Computed values

## fluorinated (001) surface of monoclinic HfO2 with a bridging F coverage of 7.6 nm⁻², C atom (bonded to 2 H and 2 C; one of 2 alike) of intact adsorbed Ru(EtCp)2, adsorbed at a surface density of 0.95 × 10¹⁴ per cm²
r2SCAN ΔSCF on r2SCAN+rVV10 geometries results
remark: its lab check passed, but had no case like this; one of several forms of this termination; the surface is metastable, as it has a lower form
BE(C 1s) relative to E_vac of the surface prior to adsorption (single-line experimental calibration): 290.32 eV

## O vacancy with added H and F near the interface of SiO2 on the polar faces of 4H-SiC, 0.9 Å inside the amorphous SiO2 layer from interface 1, which it forms with the Si face ((0001)) of 4H-SiC
HSE06 results
remark: one site in one model; its depth differs with its charge; this method missed its lab check
thermodynamic charge-state transition energy (+2/0) measured from the valence band top of 4H-SiC: 1.24 eV

## Se-doped GaP (F-43m, 3.9×10²⁰ cm⁻³, 1.56% of P sites substituted), periodic neutral impurities, r2SCAN lattice of the undoped host, spin-orbit coupling neglected
LAK on r2SCAN geometries results
remark: not checked against measurements
shift of the valence band maximum on doping, referenced to the host atomic cores: -0.027 eV
unfolded weight at the valence band edge Ev: 99 %
percentage contribution of selenium to the valence band maximum (VBM): 0.7 %
doping-induced conduction band edge shift (aligned at the host cores): -0.037 eV
spectral weight retained by the conduction band edge: 94 %
proportion of the CBM wavefunction residing on Se: 2.1 %

## amorphous Ga-Zn mixed oxide with a molar Ga-to-Zn ratio of 2:1, Zn atom (bonded to 4 O; 3.21 Å from the defect) at an O vacancy holding two H (charge +2; as one H on metal and a hydroxyl; the missing O was bonded to 2 Ga and 1 Zn; nearest metals Ga at 1.8 Å, Ga at 1.9 Å, Zn at 3.2 Å, Ga at 3.4 Å and Ga at 3.5 Å)
r2SCAN results
remark: such values missed their lab check; a learned potential made the glass; the sign means little, as η is near 1
⁶⁷Zn quadrupole coupling C_Q (eQV_zz/h): 11.6 MHz
ηQ: 0.91

## gas-phase ion-pair formation e⁻ + Ga(SiMe3)Cl2 → GaCl2⁻ + SiMe3⁺ + e⁻
CCSD(T)//ωB97X-D3(BJ) results
remark: not checked against measurements
reaction threshold energy from thermochemistry at 0 K: 6.35 eV

## Mo2C (Pbcn), Pd impurity, rich limits from the elemental reference phases or the onset of spontaneous vacancy formation, neglecting secondary compound phases
optB86b-vdW on r2SCAN geometries results
remark: not checked against measurements
activation energy for interstitial diffusion at equilibrium under Mo-rich conditions, referenced to the most stable site: 4.48 eV
activation energy for interstitial diffusion at equilibrium under C-rich conditions, referenced to the most stable site: 4.76 eV

## OH-terminated amorphous InGaZnO4 (6.9 OH nm⁻²), band of the O-H stretch of weakly hydrogen-bonded OH bonded to Ga (one mode per cell) at the reacting site before the step O-H* + SiH3(NiPr2) → O-SiH3* + HNiPr2, slab model with a cell area of 1.2 nm²
rev-vdW-DF2 results
remark: not checked against measurements; one small patch, and a learned potential made the glass
out-of-plane IR intensity per cell: 5.8 km/mol

## orthorhombic Hf0.5Zr0.5O2 between TiN(111) electrodes with 5.6 more O per nm², Hf atom (bonded to 1 H at 1.99 Å and 6 O at 2.04 to 2.39 Å; bonded to the added H; 2.7 Å into the orthorhombic Hf0.5Zr0.5O2 from the electrode's outer plane that the polarization points towards) at H on O's site (1.9 Å into the orthorhombic Hf0.5Zr0.5O2 from the electrode's outer plane that the polarization points towards) in a stack
LAK ΔSCF on r2SCAN geometries results
remark: atoms' shifts narrowly missed their lab check; one small model of the interface; the oxide has a head-to-head domain wall; a final state screened by an electron from the metal, up to 1 eV under the poorly screened one; the oxide's binding energies are probably too high
Hf 4f binding energy relative to gas-phase HfF4 (solid referenced to the Fermi level, gas to the vacuum level): -9.13 eV

## Mn in place of Al at the RuAl(110) / TiN(111) (N-terminated) coincidence interface, solute occupying an Al site 3.0 Å from the interface plane, one per 1.64 nm², surface cells matched 13:21, rotated by 11.3°, TiN strained 1.7% and -1.2%
r2SCAN results
remark: not checked against measurements; an idealized interface, with no sites tried inside the TiN
impurity segregation energy with respect to a substitutional lattice site in bulk RuAl (negative if bound): -0.12 eV

## the reaction SiH2Cl2* → SiHCl2* + H* on Si-terminated NbSi2(10-12) precovered with 3.9 N(CH3)2 per nm², 1.53 nm² cell
harmonic transition-state theory on RPBE//rev-vdW-DF2 results
remark: the surface itself rearranges; the layer rearranges into a higher form than its reference, and a lower one may exist; getting through the layer probably has a higher barrier
common logarithm of the rate constant of the back reaction in s⁻¹ per site, at 300 °C and unit coverages: 12.6
common logarithm of the reaction probability per surface collision from the gas phase at 300 °C, layer blocking not included: -15.0

## substrate-free Hf0.5Zr0.5O2 film 5 cation layers thick, cut parallel to the (111) plane of the monoclinic P21/c crystal, 1 × (2 N replacing 3 O) per 49 Å² on each of the two faces, Hf planes alternating with Zr planes
one-shot HSE06 on r2SCAN+rVV10 orbitals and geometries results
remark: not checked against measurements; the k-mesh can miss a band edge
electron affinity referenced to the higher of the slab's two vacuum levels: 1.89 eV

## ordered Mg0.5Zn0.5Se (P-4m2), Ge_Mg defect, ordered alloy, at the chemical-potential limit that minimizes the defect formation energy, μ_Ge = 0 eV and μ_Mg = -2.42 eV referenced to the elements
r2SCAN+rVV10 with HSE06 band edges results
remark: not checked against measurements
formation energy at the VBM for charge state +2: -1.72 eV
formation energy at the VBM for charge state +1: -0.47 eV
formation energy at the VBM for charge state 0: 1.11 eV
ΔHf (EF = E_VBM + Eg/2): 1.01 eV

## hydroxylated (0001) surface of wurtzite ZnO with 5.6 bridging OH groups per nm², In atom (in C5H13InNO; bonded to C and O, and to 2 O of the surface) of the adsorbed product of the step O-InMe(dmp)* + H2O → O-In(OH)(dmp)* + CH4 (earlier: InMe2(dmp) binds at O-H and loses Me as CH4; dmp = 3-dimethylaminopropyl), adsorbed at a surface density of 0.92 × 10¹⁴ per cm²
PBEsol ΔSCF on r2SCAN+rVV10 geometries results
remark: not checked against measurements; the slab has an unscreened polarization field; the product may have lower forms
core-level In 3d5/2 binding-energy shift (relative to In bonded to 3 C and N in gaseous InMe2(dmp)): -1.77 eV

## ordered Ga0.25Al0.75P (P-43m), Ni_i defect, alloy with ordered site occupancies, growth conditions best suited to forming the defect, μ_Ni − μ_Ni(elemental) = -0.47 eV
r2SCAN with HSE06 band edges results
remark: a lower state may be missing; the defect may not keep this charge in a larger cell; not checked against measurements
formation energy at the VBM for charge state -1: 4.23 eV

## interfacial Au in the coincidence cell of Cu(111) on Ta-terminated trigonal Ta2N(0001), Γ = 1/0.72 atoms/nm², 13:9 interface supercell, twisted by 13.9°, Ta2N lattice strained -1.2% and -1.2%
PBEsol results
remark: not checked against measurements; an idealized interface, with no sites tried inside the Ta2N
lowest segregation energy, referenced to a substitutional site in bulk Cu (negative values favour segregation): -0.17 eV

## bare GaAs(110), etch step NF3(g) → F (on 1 Ga) + NF2 (on 1 As) (NF3 breaking its N-F bond), 1.35 nm² cell
transition-state theory on r2SCAN+rVV10 results
remark: not checked against measurements
log base 10 of the number of barrier crossings per second per open site from the gas at 25 °C and 1 Torr: 3.7
log base 10 of the number of barrier crossings per second per open site from the gas at 250 °C and 1 Torr: 3.1
log base 10 of the number of barrier crossings per second per open site from the gas at 600 °C and 1 Torr: 3.0
log10 of the forward rate constant (s⁻¹) at 25 °C, starting from the adsorbed reactant: 11.0
log10 of the forward rate constant (s⁻¹) at 250 °C, starting from the adsorbed reactant: 11.7

## bimolecular oxidative-addition reaction between Ru(CH2CHCHCH2)(CO)2(g) and CH4(g) producing RuH(CH2CHCHCH2)(CH3)(CO)2(g)
ωB97M-V//ωB97X-D3(BJ) results
Eckart transmission coefficient for the highest-energy transition state at 100 °C: 1.5
Eckart transmission coefficient for the highest-energy transition state at 200 °C: 1.3
Eckart transmission coefficient for the highest-energy transition state at 300 °C: 1.2
Eckart transmission coefficient for the highest-energy transition state at 400 °C: 1.1

## amorphous mixed oxide of indium, gallium and zinc in the atomic proportions 2:1:1, O atom (bonded to 1 In, 2 Ga and 1 Zn; to 2 Ga and 1 Zn without the defect; 3.09 Å from the defect) at interstitial H (charge +1; as a hydroxyl; nearest metals Ga at 2.4 Å, Ga at 2.6 Å, Ga at 2.8 Å, In at 3.1 Å and Zn at 3.1 Å)
HSE06 on r2SCAN geometries results
remark: such values missed their lab check; a learned potential made the glass
¹⁷O C_Q: -3.90 MHz

## third transition state in the aqueous oxidation of the Si-Si bond of Si(SiH3)F2-SiH3 (a cluster model of silicon) by HO2⁻, 6 further explicit waters, etchant at 1 mol/L, multistep oxidation; at this point: Si-O forms, Si-Si breaks, O-O breaks and H transfer
ωB97M-V/SMD//B3LYP-D4 results
Wiberg bond order (WBO) of the silicon–silicon bond to the leaving group: 0.64
IAO charge on the central Si atom: 1.33 e
IAO charge on the leaving Si: 0.25 e

## gaseous RhH(CH2CHCH2)(SH)(CO)
ωB97X-D3(BJ) results
permanent electric dipole moment (μ): 3.81 D

## cubic Y2O3 (Ia-3), (Va_O–Hf_Y) defect complex, charge -1, on the Y site with 6 O at 2.25 to 2.33 Å, atom: O with 3 Y at 2.25 to 2.28 Å and 1 Hf at 2.39 Å, 2.4 Å from the defect
r2SCAN ΔSCF results
remark: such values missed their lab check
O 1s core-level binding energy shift from the defect-free crystal: -0.36 eV
O 1s BE shift due to initial-state effects, relative to the perfect lattice: -0.16 eV
core-hole screening component of the oxygen 1s XPS chemical shift vs. the defect-free crystal: -0.20 eV

## beta-Ga2O3, Zn_Ga defect, 4-fold O-coordinated Ga site, mean distance 1.84 Å, total magnetic moment 2 μB for q = +1 and 1 μB for q = 0, metastable configuration for q = 0
HISS + one-dimensional multiphonon theory with HSE06 coupling results
remark: the host also self-traps holes; such values missed their lab check badly, and real capture can be far faster
direct multiphonon-emission cross section for valence-band hole capture at 300 K, q = 0: 5.3e-15 cm²

## adsorbed CH3CCH on Si/Ti-terminated Ti5Si3(0001)
r2SCAN+rVV10//rev-vdW-DF2 results
remark: the same calculation in rev-vdW-DF2 missed its lab check; run without spin, with rev-vdW-DF2's change with spin added; the program warned about an electronic state
adsorption energy (negative values indicate binding): -4.57 eV
formation energy (reference species: CH4(g), H2(g)): 0.74 eV

## α-quartz SiO2 (P3_221), (Sn_Si–Sn_Si) defect complex, charge -1, spin 1/2, about C1 symmetry, nucleus: Sn with 4 O at 1.94 to 2.03 Å, part of the defect, 2.03 Å from the atom with the most spin
r2SCAN on HSE06 geometries results
remark: a lower, rearranged state exists; the isotropic part lacks core polarization
isotropic ¹¹⁹Sn hyperfine coupling constant A_iso: -5051 MHz
axial component b of the tin-119 hyperfine tensor (A∥ = A_iso + 2b): -108 MHz

## rutile SnO2 (P4_2/mnm), Al_Sn defect
HSE06 results
remark: the carriers may be the host's own; a charge may not be stable; a further charge may be stable; not checked against measurements
most positive stable charge: 3 e

## diffusion of the pair of substitutional Pd and a vacancy on Ni sites along the Σ3 (112)[1-10] symmetric tilt grain boundary in CsCl-type NiAl
RPBE results
remark: not checked against measurements
ΔE_seg (reference: same defect in bulk NiAl, negative = segregation favored): -0.24 eV

## WN (Pm-3m), Sn migration by the interstitial mechanism
r2SCAN results
remark: not checked against measurements; a lower path may be missing
migration barrier in all three dimensions: 5.52 eV
formation energy of the highest transition state for Sn migration, referenced to bulk Sn: 10.32 eV

## amorphous mixed oxide of indium, gallium and zinc in the atomic proportions 4:1:1, In atom (neighbours O at 2.10, 2.13, 2.14 and 2.15 Å; H at 1.85 Å; nearest metal In at 3.15 Å; 1.85 Å from the defect) at an O vacancy with one H 2.5 Å away (charge -1; as H on metal; the missing O was bonded to 4 In; the metals nearest to the vacant site are In at 1.9 Å, In at 2.0 Å, In at 2.0 Å, In at 2.4 Å and In at 3.7 Å)
r2SCAN results
remark: such values missed their lab check, which had only other elements; a learned potential made the glass; the structure isn't a minimum in HSE06; it may ionize in a larger cell; metals trap two of the electrons, and in HSE06 such forms are almost never as stable as charge +1; includes a lasting rearrangement of the glass; the sign means little, as η is near 1
¹¹⁵In quadrupolar coupling constant C_Q: 237 MHz
ηQ: 0.93

## Ir(111), with a quarter layer of O in fcc hollows (2×2), surface O atom (bonded to 3 Ir, and to Al of the adsorbate; 0.1 Å above the adsorbate-free surface's top heavy atom) beside intact adsorbed Al(NMe2)3, coverage 0.98 per nm²
r2SCAN on r2SCAN+rVV10 geometries results
net Bader charge of the oxygen atom in the ground state: -1.17 e
final-state Bader charge of O, including the core-hole charge: -0.81 e

## bare bixbyite In2O3(111), etch step CF3I(g) → CF3 (on 1 O) + I (on 3 In) (CF3I breaking its C-I bond), 1.78 nm² cell
transition-state theory on RPBE//r2SCAN+rVV10 results
remark: not checked against measurements
log base 10 of the number of barrier crossings per second per open site from the gas at 25 °C and 1 Torr: -24.2
log base 10 of the number of barrier crossings per second per open site from the gas at 250 °C and 1 Torr: -13.2
log base 10 of the number of barrier crossings per second per open site from the gas at 600 °C and 1 Torr: -7.2

## aqueous-phase In–N bond scission by HF + H3O⁺ in the InN model cluster InCl2(H2O)-NHIn(OH)2(H2O), route starting with metal binding of the new group, in 1 M pre-associated etchant with 3 extra explicit solvent waters
LC-ωPBE-D3(BJ)/SMD//B3LYP-D4 results
remark: this method missed its lab check; the change with temperature is unreliable; the metal has fewer neighbors than in many solids, so may react far more easily than its film; the metal may hold too few waters; ωB97M-V's barriers on metals are below measured ones; forms with a further bridge, which can be much lower, were left out
log10 of the pseudo-first-order Eyring rate constant per bond in s⁻¹ at 80 °C and 1 mol/L preassociated etchant: 2.8

## amorphous mixed oxide of indium, gallium and zinc in the atomic proportions 3:2:1, In atom (bonded to 6 O; 3.78 Å from the defect) at interstitial H (charge -1; as H on metal; nearest metals In at 1.8 Å, In at 2.2 Å, Ga at 3.0 Å, Zn at 3.6 Å and In at 3.7 Å)
LAK on r2SCAN geometries results
remark: such values missed their lab check, which had only other elements; a learned potential made the glass; usually not the lowest form at this charge; includes a lasting rearrangement of the glass
¹¹⁵In quadrupolar coupling constant C_Q: -322 MHz